Relaxed structures from a DFT study of an O vacancy near the interface of amorphous Y2O3 on amorphous SiO2

They can include metastable forms and reference structures, such as a clean host or a free molecule. Learned potentials proposed many of the starting structures, and made any amorphous part.

A periodic cell (O129Si35Y40, charge +1, net moment 1 μB), relaxed in r2SCAN:
204
Lattice="11 0 0 0 11 0 0 0 24.2653" pbc="T T T"
Y 1.202 0.986 0.002
Si 1.214 5.87 0.175
Y 9.046 6.691 0.402
Y 7.294 9.648 0.443
O 10.391 2.299 0.549
O 10.751 5.262 0.529
Si 4.268 0.893 0.604
O 6.941 7.536 0.601
O 1.242 7.423 0.683
O 5.68 0.274 1.013
O 8.722 0.266 1.018
O 2.364 5.182 1.09
O 5.509 4.586 1.219
Y 5.113 6.695 1.162
O 9.13 8.581 1.438
O 7.937 3.083 1.684
O 3.798 8.389 1.725
O 3.293 1.556 1.752
O 0.796 0.076 1.89
Y 3.742 3.731 2.094
Y 10.072 3.976 2.278
O 8.62 5.85 2.338
Y 7.12 1.09 2.619
O 6.816 9.653 2.588
Y 2.075 7.057 2.81
Y 10.128 10.002 2.754
O 5.554 2.681 3.096
Y 7.629 7.75 3.135
Y 6.924 4.445 3.19
O 5.871 6.465 3.289
Y 1.859 1.069 3.464
O 0.46 2.83 3.566
O 3.317 5.198 3.671
O 0.709 8.609 3.711
Y 4.784 9.442 3.663
O 0.497 5.71 3.764
O 8.86 0.54 3.929
O 8.806 3.861 4.38
O 9.028 8.8 4.437
O 6.038 0.356 4.469
O 3.35 7.918 4.49
O 3.281 10.756 4.498
O 2.953 2.548 4.863
Y 10.397 7.179 4.912
Y 1.68 4.351 5.03
Y 9.95 2.055 5.101
Y 5.095 2.195 5.172
Y 4.582 6.208 5.192
O 6.302 8.415 5.226
O 0.616 0.353 5.31
O 6.002 4.319 5.374
Y 1.915 9.336 5.424
Y 7.605 10.282 5.388
O 9.031 6.364 6.392
O 0.48 3.019 6.532
Y 7.937 4.469 6.489
O 8.202 2.128 6.555
O 2.979 5.425 6.559
O 0.661 7.783 6.603
Y 2.128 1.439 6.718
O 4.33 1.524 7.178
Y 6.434 7.975 7.437
O 4.213 8.173 7.386
O 2.151 10.374 7.515
O 6.623 10.453 7.455
O 6.616 5.842 7.965
Y 2.36 7.024 7.954
Y 10 6.769 8.314
Y 0.037 10.049 8.316
Y 7.628 1.206 8.39
O 8.981 8.916 8.357
Y 4.362 10.288 8.354
Y 10.928 3.27 8.619
O 9.078 4.509 8.554
O 0.842 5.359 8.732
Y 4.281 2.944 8.814
O 9.884 1.167 8.909
O 2.117 2.231 8.91
O 0.595 8.175 9.163
O 6.506 2.927 9.424
O 5.921 8.719 9.505
Y 7.295 4.982 9.813
O 4.607 1.114 9.896
O 8.682 6.892 10.34
O 2.799 7.003 10.296
Y 7.88 9.105 10.276
O 3.263 9.732 10.293
O 0.708 10.702 10.328
O 7.749 0.272 10.485
O 3.619 4.12 10.689
Y 1.652 5.218 10.698
Y 2.558 0.828 10.785
O 0.174 3.39 10.943
Y 9.897 0.822 11.082
O 5.559 5.906 11.108
Y 4.636 8.018 11.08
Y 1.355 8.66 11.055
Y 6.158 1.636 11.436
O 0.059 6.56 11.532
O 9.769 9.533 11.601
Si 9.47 6.435 11.698
Si 4.676 4.726 11.803
O 8.826 4.939 11.89
O 8.285 2.359 12.027
O 5.596 3.536 12.315
O 1.009 1.507 12.433
O 6.467 8.963 12.421
Si 0.535 3.025 12.498
O 4.152 0.77 12.551
O 3.215 8.607 12.784
Si 8.759 3.621 12.887
O 1.584 4.216 12.965
O 3.732 5.506 12.978
O 9.02 7.391 12.958
Si 9.601 8.911 13.072
O 10.241 3.264 13.439
O 0.113 8.844 13.678
Si 6.951 9.573 13.829
Si 2.404 5.3 13.883
O 8.564 9.863 13.873
Si 4.523 0.207 13.967
O 6.139 0.017 14.059
O 7.872 4.071 14.133
O 1.54 6.676 14.068
Si 3.539 8.748 14.321
Si 0.956 8.015 14.797
O 4.444 7.625 15.021
O 3.769 0.802 15.231
O 6.627 6.137 15.247
O 6.707 8.741 15.197
O 2.213 8.962 15.21
O 2.616 4.763 15.378
Si 7.288 4.69 15.48
Si 5.903 7.464 15.755
O 6.116 3.711 15.976
O 0.015 4.236 15.989
O 0.078 7.78 16.1
O 1.868 2.446 16.183
Si 1.58 4.019 16.381
Si 3.12 1.515 16.544
O 8.493 4.808 16.569
O 9.309 2.313 16.85
Si 9.752 3.864 16.953
O 4.279 2.413 17.189
O 6.831 1.519 17.28
Si 5.83 2.811 17.272
O 5.723 7.471 17.371
O 2.552 0.414 17.565
Si 10.704 7.947 17.666
O 9.171 8.441 17.733
Si 8.349 1.52 17.893
O 1.754 4.606 17.884
O 4.224 9.503 17.919
O 8.988 0.063 18.127
O 6.859 9.671 18.068
O 10.927 6.526 18.335
Si 5.576 8.751 18.375
O 10.256 4.089 18.484
O 0.608 8.996 18.498
Si 8.394 9.62 18.518
O 6.137 3.68 18.605
Si 3.404 10.661 18.704
Si 0.482 5.093 18.8
O 4.44 0.733 19.326
O 8.258 2.301 19.312
Si 7.045 3.216 19.877
O 2.506 10.024 19.878
O 5.543 8.54 19.976
Si 1.125 9.195 20.028
O 8.481 9.327 20.112
O 0.892 5.183 20.34
O 7.61 4.479 20.684
Si 4.937 1.197 20.794
O 6.096 2.321 20.823
O 1.288 7.778 20.803
O 0.061 10.084 20.869
O 3.266 6.069 21.042
Si 1.678 6.259 21.262
O 8.349 6.939 21.301
O 5.571 10.878 21.441
Si 8.277 8.537 21.486
Si 5.425 9.258 21.457
O 3.676 1.849 21.555
Si 7.382 5.689 21.733
O 5.842 6.182 21.658
Si 4.355 5.844 22.223
O 4.163 8.822 22.245
O 6.883 8.936 22.232
Si 10.672 10.054 22.45
O 4.424 4.228 22.531
O 9.412 8.971 22.596
Si 3.628 2.841 22.844
O 1.297 5.973 22.793
O 10.185 0.496 23.028
O 7.784 5.238 23.226
O 8.002 1.882 23.334
O 0.972 9.789 23.312
O 2.214 2.826 23.522
O 3.972 6.628 23.557
O 4.732 2.219 23.947
Y 2.833 8.746 23.956
Y 6.787 3.434 24.095
O 3.281 10.938 24.064
Si 9.246 1.363 24.169

A periodic cell (O129Si35Y40, charge +2), relaxed in r2SCAN:
204
Lattice="11 0 0 0 11 0 0 0 24.2653" pbc="T T T"
Si 1.219 5.872 0.17
Y 9.038 6.661 0.349
Y 7.28 9.623 0.433
O 10.356 2.28 0.504
O 10.762 5.247 0.515
Si 4.248 0.872 0.63
O 6.936 7.507 0.577
O 1.23 7.424 0.68
O 5.652 0.229 1.033
O 8.72 0.23 1.014
O 2.387 5.206 1.08
Y 5.1 6.678 1.145
O 5.512 4.574 1.205
O 9.128 8.541 1.417
O 7.932 3.051 1.672
O 3.796 8.38 1.727
O 3.291 1.537 1.789
O 0.772 0.089 1.884
Y 3.735 3.718 2.062
Y 10.056 3.949 2.236
O 8.608 5.81 2.28
Y 7.115 1.07 2.606
O 6.827 9.627 2.592
Y 10.108 9.99 2.719
Y 2.081 7.076 2.801
O 5.55 2.666 3.081
Y 7.642 7.715 3.097
Y 6.92 4.425 3.164
O 5.876 6.45 3.273
Y 1.839 1.061 3.466
O 0.448 2.83 3.56
Y 4.781 9.44 3.649
O 3.317 5.189 3.654
O 0.505 5.727 3.742
O 0.726 8.646 3.72
O 8.859 0.533 3.931
O 8.799 3.873 4.37
O 9.02 8.786 4.405
O 6.039 0.343 4.461
O 3.353 7.919 4.503
O 3.28 10.764 4.504
O 2.938 2.553 4.861
Y 10.413 7.194 4.883
Y 1.669 4.363 5.002
Y 9.933 2.069 5.096
Y 5.085 2.182 5.147
Y 4.591 6.181 5.148
O 6.276 8.403 5.239
O 0.604 0.366 5.388
O 5.995 4.31 5.365
Y 1.932 9.352 5.444
Y 7.603 10.255 5.367
O 9.042 6.39 6.362
O 0.462 3.065 6.527
Y 7.934 4.5 6.463
O 8.197 2.169 6.559
O 2.989 5.435 6.567
O 0.677 7.77 6.584
Y 2.12 1.494 6.717
O 4.335 1.554 7.181
Y 6.342 8.018 7.434
O 4.152 8.264 7.432
O 6.571 10.474 7.449
O 2.161 10.443 7.574
Y 2.351 7.046 7.916
O 6.611 5.897 7.955
Y 9.985 6.845 8.261
O 8.992 9.019 8.347
Y 0.006 10.188 8.28
Y 7.584 1.248 8.367
Y 4.358 10.386 8.354
O 9.083 4.58 8.542
Y 10.925 3.339 8.604
O 0.826 5.447 8.732
Y 4.279 3.012 8.78
O 9.848 1.254 8.91
O 2.117 2.329 8.893
O 0.582 8.278 9.107
O 6.498 2.983 9.395
O 5.874 8.8 9.533
Y 7.309 5.027 9.792
O 4.593 1.166 9.868
O 8.718 6.97 10.338
Y 7.873 9.155 10.265
O 0.65 10.809 10.335
O 2.776 7.114 10.429
O 7.728 0.325 10.484
O 3.218 9.785 10.553
O 3.629 4.209 10.698
Y 1.656 5.298 10.671
Y 2.541 0.928 10.797
O 0.237 3.447 10.954
Y 1.247 8.741 10.979
Y 9.826 0.909 11.071
O 5.566 6.027 11.051
Y 4.658 8.147 11.122
Y 6.128 1.692 11.446
O 0.091 6.661 11.572
Si 4.737 4.822 11.749
Si 9.495 6.49 11.69
O 9.72 9.612 11.692
O 8.897 4.972 11.831
O 8.29 2.412 12.039
O 5.694 3.659 12.237
O 6.544 8.89 12.363
O 4.164 0.835 12.476
O 1.236 1.685 12.526
Si 0.61 3.135 12.514
Si 8.807 3.682 12.863
O 1.538 4.487 12.976
O 3.86 5.585 13.011
O 9.045 7.391 12.989
Si 9.521 8.938 13.134
O 10.285 3.292 13.417
O 3.871 9.319 13.567
O 0.048 8.926 13.785
Si 6.852 9.483 13.831
Si 4.377 10.978 13.779
Si 2.519 5.418 13.868
O 2.04 7.142 14.05
O 8.46 9.777 14.01
O 5.997 10.88 13.996
O 7.975 4.218 14.103
Si 3.295 8.297 14.678
Si 0.851 8.186 14.945
O 3.578 0.472 15.077
O 6.461 8.611 15.141
O 2.506 4.963 15.387
O 6.635 6.042 15.422
O 4.292 7.3 15.369
Si 7.355 4.61 15.513
O 2.116 9.025 15.509
O 6.235 3.516 15.846
Si 5.859 7.335 15.901
O 2.033 2.479 15.986
O 0.036 4.143 16.003
O 10.98 7.593 16.104
Si 3.137 1.364 16.356
Si 1.612 3.986 16.351
O 8.53 4.668 16.635
O 4.409 2.134 16.94
O 9.402 2.18 16.859
Si 9.804 3.735 16.99
Si 5.916 2.612 17.137
O 6.941 1.352 17.206
O 2.504 0.411 17.495
O 5.757 7.445 17.506
Si 10.636 7.797 17.71
O 9.111 8.304 17.767
Si 8.42 1.399 17.89
O 1.798 4.499 17.879
O 4.24 9.535 17.896
O 6.872 9.67 18.081
O 9.075 10.95 18.143
O 10.918 6.378 18.34
Si 5.572 8.783 18.416
O 6.137 3.523 18.463
O 10.327 3.934 18.517
O 0.553 8.881 18.471
Si 8.4 9.546 18.539
Si 3.357 10.678 18.654
Si 0.529 4.965 18.82
O 4.35 0.764 19.322
O 8.246 2.211 19.287
Si 7.026 3.165 19.786
O 2.449 9.995 19.793
O 5.516 8.573 20.005
Si 1.097 9.137 19.993
O 8.471 9.283 20.129
O 0.941 5.101 20.352
O 7.581 4.471 20.544
Si 4.896 1.215 20.777
O 6.047 2.35 20.772
O 1.29 7.723 20.76
O 0.037 10.014 20.848
O 3.282 6.039 21.031
Si 1.696 6.22 21.255
O 8.333 6.907 21.29
O 5.577 10.91 21.41
Si 8.256 8.499 21.502
Si 5.415 9.298 21.475
O 3.654 1.846 21.586
O 5.844 6.14 21.625
Si 7.378 5.629 21.665
Si 4.367 5.822 22.215
O 6.868 8.938 22.242
O 4.147 8.879 22.26
Si 10.654 10.013 22.433
O 4.423 4.213 22.565
O 9.402 8.92 22.605
O 1.31 5.97 22.788
Si 3.619 2.831 22.877
O 10.155 0.457 22.999
O 7.795 5.155 23.147
O 7.945 1.808 23.333
O 0.96 9.773 23.294
O 3.991 6.645 23.527
O 2.212 2.826 23.572
O 4.719 2.2 23.979
Y 2.822 8.747 23.955
Si 9.218 1.32 24.144
Y 6.776 3.406 24.078
O 3.247 10.937 24.085
Y 1.173 0.973 24.246

A periodic cell (O129Si35Y40, charge +2), relaxed in r2SCAN:
204
Lattice="11 0 0 0 11 0 0 0 24.2653" pbc="T T T"
Y 1.214 1.001 0.013
Si 1.22 5.934 0.178
Y 9.046 6.7 0.376
Y 7.287 9.664 0.426
O 10.769 5.292 0.522
Si 4.282 0.901 0.586
O 10.404 2.313 0.572
O 6.916 7.556 0.609
O 1.231 7.475 0.716
O 5.69 0.273 0.992
O 8.718 0.28 1.011
O 2.385 5.247 1.082
Y 5.079 6.692 1.141
O 5.514 4.592 1.196
O 9.113 8.599 1.387
O 7.951 3.098 1.692
O 3.788 8.4 1.732
O 3.312 1.544 1.752
O 0.797 0.041 1.885
Y 3.741 3.736 2.049
Y 10.094 3.996 2.271
O 8.626 5.859 2.321
Y 7.11 1.097 2.605
O 6.817 9.676 2.615
Y 10.113 9.978 2.738
Y 2.043 7.033 2.817
O 5.56 2.704 3.084
Y 7.593 7.735 3.075
Y 6.937 4.455 3.188
O 5.848 6.447 3.259
Y 1.863 1.044 3.443
O 0.466 2.807 3.546
Y 4.734 9.425 3.647
O 3.311 5.175 3.655
O 0.631 8.535 3.731
O 0.468 5.672 3.774
O 8.843 0.526 3.926
O 8.834 3.924 4.429
O 9 8.741 4.403
O 5.988 0.365 4.457
O 3.305 7.9 4.503
O 3.226 10.702 4.521
O 2.955 2.504 4.848
Y 10.313 7.099 4.932
Y 1.696 4.313 5.008
Y 9.96 2.042 5.077
Y 5.093 2.227 5.148
Y 4.587 6.223 5.174
O 6.267 8.329 5.217
O 0.603 0.316 5.296
Y 7.546 10.203 5.294
O 6.024 4.338 5.391
Y 1.828 9.284 5.403
O 0.519 2.968 6.512
Y 7.931 4.439 6.533
O 3.008 5.343 6.538
O 8.837 6.493 6.529
O 8.285 2.158 6.586
O 0.633 7.649 6.616
Y 2.149 1.362 6.671
O 4.353 1.47 7.131
Y 6.636 7.766 7.433
O 4.346 7.989 7.428
O 6.711 10.352 7.4
O 2.203 10.281 7.503
Y 2.432 6.902 7.937
O 6.601 5.655 8.171
Y 4.449 10.154 8.203
Y 7.763 1.07 8.316
Y 10.077 6.7 8.371
Y 0.119 9.957 8.386
O 9.138 8.886 8.498
Y 10.977 3.179 8.592
O 9.155 4.441 8.566
Y 4.332 2.811 8.792
O 0.921 5.245 8.788
O 10.019 1.054 8.928
O 2.145 2.142 8.891
O 0.743 8.055 9.187
O 6.53 2.708 9.391
O 6.136 8.56 9.467
O 4.626 0.89 9.755
Y 7.41 4.718 9.93
O 3.352 9.513 10.222
O 2.957 6.74 10.274
O 7.856 0.228 10.429
O 8.761 6.825 10.383
Y 8 9.036 10.37
O 0.701 10.487 10.483
Y 2.584 0.731 10.728
Y 1.724 5.033 10.738
O 0.137 3.295 10.945
Y 4.71 7.928 10.921
O 3.588 3.558 10.979
Y 10 0.774 11.134
Y 1.538 8.468 11.059
Y 6.19 1.304 11.235
O 5.747 5.017 11.532
O 0.161 6.542 11.54
Si 9.571 6.426 11.745
O 7.9 2.599 11.905
O 9.005 4.919 11.977
O 9.486 9.774 12.067
Si 4.548 4.169 12.166
O 6.327 9.273 12.225
O 4.04 0.643 12.388
O 1.065 1.465 12.41
Si 0.446 2.927 12.512
O 3.548 8.313 12.766
Si 8.644 3.607 12.887
O 3.575 5.213 13.038
O 9.007 7.366 12.964
O 5.056 2.857 13.124
O 1.281 4.227 13.084
O 10.03 2.857 13.324
Si 9.328 8.905 13.406
Si 4.624 1.33 13.687
Si 6.503 9.81 13.719
O 6.046 0.398 13.89
Si 2.221 5.275 13.937
O 1.489 6.744 13.993
O 10.798 8.868 14.133
O 7.851 4.173 14.164
Si 3.701 8.353 14.319
O 8.022 9.486 14.258
O 5.412 8.893 14.765
Si 1.001 8.061 14.866
O 3.722 1.319 15.008
O 2.356 8.995 14.961
O 6.726 6.434 15.123
O 4.081 7.021 15.197
O 2.46 4.809 15.436
Si 7.28 4.921 15.459
Si 5.575 7.359 15.728
O 6.031 4.074 16.016
O 10.893 4.36 15.998
O 0.501 7.643 16.315
O 1.717 2.556 16.356
Si 3.099 1.74 16.456
Si 1.431 4.134 16.476
O 8.438 5.043 16.581
O 9.171 2.498 16.812
Si 9.64 4.029 16.98
O 6.713 1.742 17.185
O 4.194 2.69 17.152
Si 5.747 3.067 17.257
O 5.659 7.516 17.313
O 2.702 0.47 17.356
O 9.339 8.679 17.505
Si 10.805 8.038 17.716
Si 8.223 1.662 17.828
O 1.591 4.816 17.934
O 4.286 9.596 17.898
O 6.919 9.626 17.911
O 8.88 0.212 18.03
Si 5.607 8.806 18.338
Si 8.451 9.706 18.385
O 10.133 4.219 18.516
O 10.701 6.686 18.547
O 0.706 9.088 18.528
O 6.081 3.851 18.63
Si 3.464 10.8 18.604
Si 0.33 5.244 18.889
O 4.444 0.925 19.233
O 8.153 2.376 19.276
O 2.577 10.197 19.813
Si 6.99 3.323 19.878
O 5.607 8.588 19.929
Si 1.231 9.323 20.04
O 8.554 9.329 19.966
O 0.806 5.303 20.41
Si 4.905 1.294 20.743
O 7.626 4.547 20.683
O 6.045 2.438 20.834
O 1.415 7.905 20.817
O 0.15 10.207 20.859
O 3.258 6.064 21.026
Si 1.689 6.355 21.272
O 8.342 7.003 21.27
O 5.553 10.946 21.308
Si 8.32 8.609 21.388
Si 5.458 9.33 21.406
O 3.646 1.892 21.552
O 5.836 6.229 21.64
Si 7.383 5.76 21.722
O 6.942 9.057 22.146
Si 4.355 5.87 22.205
O 4.227 8.879 22.235
Si 10.71 10.113 22.423
O 4.435 4.26 22.546
O 9.461 9.026 22.49
O 1.311 6.099 22.808
Si 3.637 2.871 22.853
O 10.21 0.536 23.035
O 7.783 5.298 23.213
O 8.024 1.914 23.334
O 0.99 9.818 23.306
O 3.965 6.675 23.525
O 2.244 2.861 23.579
O 4.753 2.23 23.937
Y 2.843 8.769 23.936
O 3.29 10.956 24.044
Y 6.806 3.467 24.076
Si 9.259 1.385 24.177

A periodic cell (O129Si35Y40), relaxed in r2SCAN:
204
Lattice="11 0 0 0 11 0 0 0 24.2653" pbc="T T T"
Y 1.239 0.978 0.006
Si 1.23 5.858 0.18
Y 7.318 9.639 0.439
O 10.766 5.253 0.542
Y 9.059 6.688 0.476
Si 4.31 0.903 0.583
O 10.434 2.288 0.573
O 6.971 7.522 0.575
O 1.264 7.41 0.689
O 5.746 0.324 0.958
O 8.739 0.268 0.983
O 2.375 5.155 1.093
O 5.534 4.591 1.249
Y 5.156 6.705 1.196
O 9.137 8.591 1.48
O 3.338 1.552 1.742
O 7.964 3.104 1.703
O 3.811 8.376 1.736
O 0.852 0.05 1.888
Y 3.773 3.73 2.124
Y 10.11 3.971 2.31
O 8.661 5.877 2.436
O 6.77 9.63 2.541
Y 7.142 1.091 2.611
Y 2.103 7.035 2.818
Y 10.178 9.997 2.775
O 5.576 2.68 3.129
Y 6.955 4.443 3.246
Y 7.635 7.797 3.217
O 5.899 6.464 3.333
Y 1.906 1.056 3.465
O 0.502 2.814 3.56
O 3.334 5.187 3.695
O 0.725 8.567 3.701
Y 4.82 9.438 3.727
O 0.514 5.668 3.755
O 8.897 0.535 3.857
O 8.794 3.785 4.437
O 6.075 0.348 4.462
O 3.364 7.899 4.501
O 9.059 8.84 4.495
O 3.302 10.748 4.548
O 2.974 2.536 4.878
Y 10.392 7.138 4.892
Y 9.984 2.004 5.088
Y 1.691 4.328 5.055
O 0.63 0.317 5.244
Y 5.108 2.159 5.206
Y 4.587 6.194 5.231
O 6.346 8.47 5.222
O 6.006 4.29 5.419
Y 1.907 9.303 5.429
Y 7.681 10.416 5.468
O 9.082 6.233 6.352
O 8.228 1.723 6.461
O 0.486 2.968 6.546
Y 7.912 4.407 6.581
O 2.987 5.406 6.572
O 0.657 7.724 6.582
Y 2.124 1.386 6.725
O 4.295 1.444 7.194
Y 6.456 8.046 7.427
O 4.2 8.171 7.366
O 2.087 10.325 7.51
O 6.559 10.445 7.485
O 6.75 5.951 7.953
Y 2.345 7.013 7.962
Y 9.978 6.721 8.296
O 8.928 8.888 8.33
Y 7.583 1.178 8.432
Y 0.011 10.028 8.369
Y 4.348 10.263 8.365
O 9.113 4.46 8.567
Y 10.956 3.223 8.651
O 0.846 5.329 8.728
Y 4.311 2.89 8.826
O 2.116 2.141 8.929
O 6.535 3.098 8.851
O 9.867 1.152 8.975
O 0.558 8.145 9.174
O 5.887 8.728 9.512
Y 7.27 4.955 9.789
O 4.73 1.134 9.977
O 8.667 6.858 10.324
O 2.78 6.995 10.268
Y 7.849 9.061 10.288
O 3.258 9.748 10.284
O 0.713 10.674 10.374
O 7.712 0.234 10.534
O 3.583 4.115 10.638
Y 1.633 5.219 10.703
Y 2.575 0.808 10.841
O 0.17 3.409 10.955
O 5.529 5.915 11.041
Y 9.89 0.774 11.132
Y 4.598 8.013 11.095
Y 1.344 8.633 11.092
O 0.025 6.519 11.539
O 9.763 9.47 11.585
Y 6.122 1.392 11.713
Si 4.683 4.698 11.712
Si 9.436 6.394 11.688
O 8.769 4.901 11.865
O 5.697 3.501 12.019
O 8.273 2.295 12.078
O 0.924 1.495 12.441
O 6.472 8.95 12.39
Si 0.508 3.032 12.51
O 4.067 0.743 12.629
O 3.126 8.506 12.735
Si 8.717 3.602 12.889
O 8.978 7.346 12.948
O 1.612 4.168 12.974
O 3.794 5.393 12.969
Si 9.591 8.854 13.063
O 10.216 3.321 13.444
O 0.103 8.765 13.659
Si 6.942 9.603 13.792
O 8.569 9.841 13.843
O 6.153 0.07 13.906
Si 2.451 5.261 13.874
Si 4.453 0.056 14.033
O 1.545 6.605 14.045
O 7.801 4.053 14.118
Si 3.581 8.877 14.234
Si 1.011 7.97 14.765
O 4.434 7.641 14.92
O 6.659 6.196 15.204
O 6.67 8.81 15.177
O 2.226 8.949 15.153
O 3.94 0.956 15.275
O 2.672 4.751 15.378
Si 7.288 4.743 15.469
Si 5.859 7.504 15.685
O 6.11 3.808 16.033
O 0.053 4.243 15.976
O 0.144 7.732 16.09
O 1.903 2.465 16.221
Si 1.617 4.038 16.383
O 8.534 4.845 16.515
Si 3.197 1.574 16.56
O 9.314 2.344 16.846
Si 9.777 3.891 16.926
O 6.83 1.59 17.304
O 4.278 2.518 17.296
Si 5.835 2.892 17.321
O 5.709 7.483 17.314
O 2.612 0.449 17.557
Si 10.746 7.966 17.636
O 9.222 8.496 17.672
Si 8.356 1.56 17.898
O 1.768 4.669 17.873
O 4.238 9.502 17.908
O 8.977 0.095 18.128
O 6.88 9.659 18.051
Si 5.588 8.742 18.344
O 10.91 6.565 18.371
O 10.273 4.122 18.461
O 0.652 9.009 18.48
Si 8.417 9.63 18.49
O 6.188 3.744 18.657
Si 3.44 10.671 18.689
Si 0.492 5.131 18.793
O 4.497 0.719 19.321
O 8.299 2.331 19.325
Si 7.088 3.231 19.912
O 2.537 10.041 19.869
O 5.56 8.536 19.953
Si 1.159 9.207 20.012
O 8.521 9.296 20.078
O 0.918 5.2 20.334
Si 4.971 1.19 20.791
O 6.14 2.303 20.828
O 7.651 4.47 20.753
O 1.315 7.793 20.799
O 0.096 10.098 20.855
O 3.292 6.096 21.06
Si 1.7 6.273 21.265
O 8.387 6.934 21.324
Si 5.447 9.244 21.441
O 3.707 1.859 21.532
Si 8.313 8.538 21.472
O 5.578 10.866 21.453
O 5.874 6.19 21.686
Si 7.415 5.697 21.779
Si 4.38 5.859 22.241
O 4.197 8.792 22.244
O 6.913 8.936 22.204
Si 10.708 10.067 22.436
O 4.434 4.238 22.518
O 9.439 8.997 22.579
Si 3.644 2.848 22.822
O 1.314 5.974 22.795
O 10.232 0.513 23.017
O 8.07 1.943 23.32
O 7.81 5.251 23.273
O 1.004 9.787 23.302
O 2.223 2.814 23.487
O 4.002 6.621 23.59
O 4.747 2.237 23.927
Y 2.865 8.735 23.968
Y 6.812 3.439 24.12
O 3.325 10.931 24.058
Si 9.288 1.374 24.161
